First-principles data

crystal & case & theory & remark & harmonic frequency [1/cm] \\
\hline
OH-terminated α-cristobalite SiO2(101) with 4.9 single Si-OH groups per nm² & band of the Si-O stretch of OH bonded to Hf and Si (one mode per cell) at the reacting site after the step Ge-O-H* + HfCl4 → Ge-O-HfCl3* + HCl (earlier: GeCl4 binds at O-H and loses Cl as HCl, then H2O replaces the grafted group's Cl with OH, releasing HCl (three times)), 1.6 nm² cell & DFT (PBEsol) & such values missed their lab check in r2SCAN+rVV10; the product may have lower forms; less sure, as it couples to atoms that were held & 781 \\